bare ruthenium(0001), methoxo(methyl)bis(methylcyclopentadienyl)hafnium adsorbed on a full inhibitor layer of bis(dimethylamino)dimethylsilane (bound by SiMe2(NMe2)2 → SiC6H17N2* + ½ H2; 1.9 per nm²), 1.57 nm² supercell, gas pressure 10 Pa; transition-state theory on r2SCAN+rVV10 (remark: not checked against measurements; with estimated vibrations); log₁₀ of the equilibrium fractional surface coverage of the undissociated molecule at 250 °C, reactions excluded -7.9
amorphous Si₃N₄ with 4.3×10¹⁴ cm⁻² NH₂ and 4.3×10¹⁴ cm⁻² NH, tetrakis(dimethylamido)hafnium adsorbed on a full inhibitor layer of butyltrihydroxysilane (bound by Si(nBu)(OH)3 + NH2* → SiC4H11O3* + NH3; 3.4 per nm²), 1.16 nm² supercell, gas pressure 10 Pa; transition-state theory on r2SCAN+rVV10 (remark: not checked against measurements; one patch of a glass that a learned potential made; the slab has a lower form; with estimated vibrations); log₁₀ of the equilibrium fractional surface coverage of the undissociated molecule at 250 °C, reactions excluded -8.4
amorphous SiO₂ surface with an OH density of 4.1 nm⁻², tricarbonyl(trimethylenemethane)ruthenium adsorbed on a full inhibitor layer of HCOOH (bound by HCOOH + OH* → CHO2* + H2O; 4.1 per nm²), less one molecule per cell,, 1.45 nm² supercell, gas pressure 10 Pa; transition-state theory on r2SCAN+rVV10 (remark: not checked against measurements; one patch of a glass that a learned potential made; the slab has a lower form; with estimated vibrations); log₁₀ of the equilibrium fractional surface coverage of the undissociated molecule at 250 °C, reactions excluded -8.7
bare W(110), Mo(CO)6 adsorbed on a full inhibitor layer of ethanol (bound by EtOH → C2H5O* + ½ H2; 6.7 per nm²), 1.48 nm² cell, gas at 10 Pa; transition-state theory on optB88-vdW//r2SCAN+rVV10 (remark: not checked against measurements; it binds more strongly between the inhibitors; with estimated vibrations); log₁₀ of the equilibrium fractional surface coverage of the undissociated molecule at 250 °C, reactions excluded -8.2
bare Mo(110), MoO2Cl2 adsorbed on a full inhibitor layer of butanal (bound by butanal → C4H7O* + ½ H2; 5.9 per nm²), less one molecule per cell,, 1.54 nm² cell, gas at 10 Pa; transition-state theory on optB88-vdW//r2SCAN+rVV10 (remark: not checked against measurements; the adsorbed precursor is ionized, so this holds only at about one per cell; with estimated vibrations); log₁₀ of the equilibrium fractional surface coverage of the undissociated molecule at 400 °C, reactions excluded -7.0
amorphous Al2O3 with 7.2 OH per nm², bis(ethylbenzene)molybdenum adsorbed on a full inhibitor layer of aniline (bound by aniline + OH* → C6H6N* + H2O; 4.5 per nm²), less one molecule per cell,, 1.11 nm² cell, gas at 10 Pa; transition-state theory on HSE06-D3(BJ)//r2SCAN+rVV10 (remark: not checked against measurements; one patch of a glass that a learned potential made; the slab has a lower form; with estimated vibrations); log₁₀ of the equilibrium fractional surface coverage of the undissociated molecule at 250 °C, reactions excluded -6.0
bare TiN(100) surface, (tert-butyl)(dimethylamino)dimethylsilane adsorbed, 1.16 nm² supercell, gas pressure 10 Pa; transition-state theory on r2SCAN+rVV10 (remark: not checked against measurements); log₁₀ of the equilibrium fractional surface coverage of the undissociated molecule at 250 °C, reactions excluded -5.8
amorphous HfO₂ surface with an OH density of 6.7 nm⁻², tetrakis(dimethylamido)hafnium adsorbed on a full inhibitor layer of iodoethane (bound by EtI → C2H5* + I*; 1.7 per nm²), 1.19 nm² supercell, gas pressure 10 Pa; transition-state theory on rev-vdW-DF2//r2SCAN+rVV10 (remark: not checked against measurements; crowded by its periodic images; one patch of a glass that a learned potential made; with estimated vibrations); log₁₀ of the equilibrium fractional surface coverage of the undissociated molecule at 250 °C, reactions excluded -16.8
bare Cu(111), tricarbonyl(2,3-dimethylbutadiene)ruthenium adsorbed on a full inhibitor layer of butylphosphonic acid (bound by BuPO3H2 → PC4H10O3* + ½ H2; 5.4 per nm²), less one molecule per cell,, 1.48 nm² cell, gas at 10 Pa; transition-state theory on rev-vdW-DF2//r2SCAN+rVV10 (remark: not checked against measurements; the reference layer relaxed to a lower form; with estimated vibrations); log₁₀ of the equilibrium fractional surface coverage of the undissociated molecule at 250 °C, reactions excluded -11.8
bare platinum(111), RuO4 adsorbed, 1.07 nm² supercell, gas pressure 10 Pa; transition-state theory on r2SCAN+rVV10 (remark: a structure isn't fully relaxed; its electronic state is in doubt); log₁₀ of the equilibrium fractional surface coverage of the undissociated molecule at 250 °C, reactions excluded 0.0